r2SCAN meta-GGA gives a substitutional Pb impurity at the Tl site (Pb(Tl)) in sodium silver thallium fluoride (Na₂AgTlF₆) (R3) (1/4 substitution) a lattice constant a of 5.847 Å, a lattice constant c of 15.14 Å, a mean distance from the doped site to its 6 nearest neighbours of 2.400 Å and a change in volume per atom of 0.015 %.

r2SCAN meta-GGA predicts that intermetallic W₃Ga (Pm3̄n) has a lattice constant a of 4.972 Å.